[r²SCAN] tetragonal CoMn4N4 (I4/m): formation energy = -0.45 eV/atom
[r²SCAN] Ba3SrGe2 (P21/m): formation energy = -0.65 eV/atom
[r²SCAN] MgTi4C3N2 (P3m1): formation energy = -1.12 eV/atom
[r²SCAN+rVV10] tetragonal Sr3N8 (P4/mmm): formation energy = -0.53 eV/atom
[r²SCAN+U] BeCo2Al6O12 (R-3m): formation energy = -2.99 eV/atom
[r²SCAN+rVV10] rhombohedral CsNaTh5Sb6 (R3m): formation energy = -0.94 eV/atom
[r²SCAN+rVV10] monoclinic Ac4Mg3Ir2 (P2/m): formation energy = -0.36 eV/atom
[r²SCAN] cubic triberyllium dinitride (Pn-3m): formation energy = -0.90 eV/atom; vs lab value: Be3N2 (Ia-3): formation enthalpy = -558.6 kJ/mol (298 K)
[r²SCAN+D4] triclinic FrLiAl4Sb2Te4 (P1): formation energy = -0.65 eV/atom
[r²SCAN] Na2SbAsO6 (Imma): formation energy = -1.64 eV/atom
[r²SCAN] BaLaCuTe3 (Cmcm): formation energy = -1.54 eV/atom
[r²SCAN] monoclinic ordered BeGe0.4Si0.6N2 (P2_1): formation energy = -1.14 eV/atom
[r²SCAN] tetragonal ordered Ta0.5Nb0.5 (P4/nmm): formation energy = 0.00 eV/atom
[r²SCAN] tetragonal tungsten monoboride (I4_1/amd): formation energy = 0.83 eV/atom; vs lab value: WB (tetragonal, I41/amd): formation enthalpy = -66.1 kJ/mol (298 K)
[r²SCAN] orthorhombic K3Sr2NbO6 (Fddd): formation energy = -2.58 eV/atom
[r²SCAN] cubic HfRh3B (Pm-3m): formation energy = -0.82 eV/atom
[r²SCAN] hexagonal Mn2Ni3Ga (P6_3/mmc): formation energy = -0.29 eV/atom
[r²SCAN] BiGaO3 (Cmc21): formation energy = -1.65 eV/atom
[r²SCAN] NbTcO4 (Pbcn): formation energy = -2.27 eV/atom
[r²SCAN] monoclinic MnPd5Cd2 (C2/m): formation energy = -0.40 eV/atom
[r²SCAN] Ti2Sn2N (P63/mmc): formation energy = -0.84 eV/atom
[r²SCAN] orthorhombic SnIrBr5 (Pnma), no spin: formation energy = -0.60 eV/atom
[r²SCAN+rVV10] triclinic Cu11Cd6Sn5RuSiTe18Se6 (P1): formation energy = -0.24 eV/atom
[HSE06] Ga2GeO5 (Pnnm): formation energy = -1.87 eV/atom
[r²SCAN] Zr2AlSi2 (P4/mbm): formation energy = -0.69 eV/atom
[r²SCAN] orthorhombic TaRuSi (Pnma): formation energy = -0.70 eV/atom
[r²SCAN+U] NaCa6O6(O2) (P21/c): formation energy = -2.80 eV/atom
[r²SCAN] tetragonal NbRu (P4/mmm): formation energy = -0.21 eV/atom
[r²SCAN] rhombohedral KLiBa7Al12O24Te (R3m): formation energy = -3.11 eV/atom
[r²SCAN+rVV10] orthorhombic ditin trioxide (Iba2): formation energy = -1.71 eV/atom
[r²SCAN] ilmenite-type CaPbO3 (R-3): formation energy = -1.96 eV/atom
[r²SCAN+rVV10] tetragonal Sr4SmAsS4 (I4/m): formation energy = -2.30 eV/atom